DFT results

When GeSi₄C in No. 44 is calculated with r2SCAN, the average DOS within approximately ±0.2 eV of the Fermi level is 0.024 states/eV per atom.

When a neutral F interstitial in PI3 in R-3 (32-atom cell) is calculated with HSE06@PBE, the calculated widest band gap in the vicinity of the Fermi level is 1.582 eV, the calculated electronic gap between occupied and empty levels is 0.907 eV, the total magnetic moment per cell is 1 μ_B and the highest spin magnetic moment among all atomic sites is 0.122 μ_B.

When nickel replacing aluminum (Ni_Al) in SiAl₂ in No. 139 (1 in every 18 substituted) is calculated with MACE-MPA-0 (machine-learned potential), the substitutional energy is -0.99 eV.

We ran PET-OMat-S (machine-learned potential) on germanium replacing antimony (Ge_Sb) in AgLi₂Sb in No. 63 (1 in every 8 substituted) and found that its substitutional energy is 0.89 eV.

We ran rSCAN on a two-dimensional structure of MgP₂SnS₆ and found that its E_vac − E_CBM is 3.80 eV.

When the ilmenite-type TiNiO₃(0001) surface (film 4.5 angstroms in thickness) is calculated with r2SCAN (remark: not the ground state; doubtful: it includes the strain energy of another functional's geometry), the surface formation energy is 2.08 J/m².

We ran RPBE on Ta3Si3C5 in Cm and found that its V/N is 10.9 Å³/atom.

When neutral hydrogen in an interstitial position (Hᵢ) in fcc Pt (cell size N_atoms = 27) is calculated with SCAN, the average DOS within approximately ±0.4 eV of the Fermi level is 1.400 states/eV per atom.

We ran LDA on a two-dimensional structure of NiTe in No. 166 (2-layer stack) and found that its average DOS within approximately ±0.2 eV of the Fermi level is 0.708 states/eV per atom.

When a neutral Ni vacancy in NiAl2 in I4/mmm (27-atom cell) is calculated with PBEsol, the average DOS within approximately ±0.4 eV of the Fermi level is 0.286 states/eV per atom.

We ran HSE06 on lead replacing aluminum (Pb_Al) in wurtzite AlN in No. 186 (doped at 1 in 18, biaxially strained by -1.5% in the (0001) plane) and found that its calculated widest band gap in the vicinity of the Fermi level is 2.420 eV, its calculated electronic gap between occupied and empty levels is 1.020 eV, its total magnetic moment per cell is 1 μ_B and its highest spin magnetic moment among all atomic sites is 0.219 μ_B. Measurements on undoped AlN (2H, P63mc) find a band gap of 6.2 eV (direct).

We ran r2SCAN+D3(BJ)-ATM on a sheet of InGaTe2 in P63mc (3 layers) and found that its hole conductivity effective mass (directional harmonic mean) is 1.324 m_0.

We ran AM05 on the hcp Ru(101̄0) surface (film 11.6 angstroms in thickness) and found that its average DOS within approximately ±0.2 eV of the Fermi level is 1.123 states/eV per atom.

When BiSbS₃ in No. 8 is calculated with r2SCAN+D3(BJ) (remark: doubtful: the cell and its end members may not have kept one structure), the Sb₂S₃–Bi₂S₃ mixing energy (C2/m endmembers as reference) is 3.883 meV atom⁻¹.

We ran PBEsol on Al₄AgNi₂Ru in No. 166 and found that its average DOS within approximately ±0.4 eV of the Fermi level is 0.315 states/eV per atom.

When the Al₅P₃As₂(100) surface in No. 44 (film 7.9 angstroms in thickness) is calculated with r2SCAN, the ionisation energy is 5.87 eV.

When MnSb in P63/mmc is calculated with r2SCAN, the net magnetic moment μ is 1.87 Bohr magnetons per atom. Measurements on MnSb (P63/mmc) find a saturation moment per atom of 1.76 μB (0 K).

When the body-centered cubic Mo(311) surface (film 4.7 angstroms in thickness) is calculated with PBEsol, the mean nearest-neighbour (NN) spacing is 2.434 Å, the slab thickness between the outermost nuclei is 3.742 Å and the smallest interatomic separation is 2.315 Å.

We ran RPBE on the (11-20) surface of MgGeN2 in P3m1 (8.0 Å film) (remark: doubtful: it includes the strain energy of another functional's geometry) and found that its surface formation energy is 0.99 J/m².

When the Ti₃Pb(0001) surface in No. 194 (film 7.0 angstroms in thickness) is calculated with EAM (force field), the surface formation energy is 0.84 J/m².

When Au2CuSn3 in P-6m2 is calculated with r2SCAN, the V/N is 21.5 Å³/atom.

We ran PBEsol on a neutral sodium self-interstitial (Naᵢ) in Cd₃Na₂S₄ in No. 215 (36-atom host supercell, chemical potentials taken from the elemental phases) and found that its formation energy E_f is -0.31 eV.

We ran PBEsol on the (10-10) surface of CdS in P63mc (7.3 Å film) and found that its ionisation energy is 5.88 eV. Measurements on CdS (phase not stated) find an ionisation energy of 7.26 eV (photothreshold).

When ZrHfBa₂O₆ in No. 123 is calculated with PET-OMat-S (machine-learned potential), the V/N is 15.0 Å³/atom.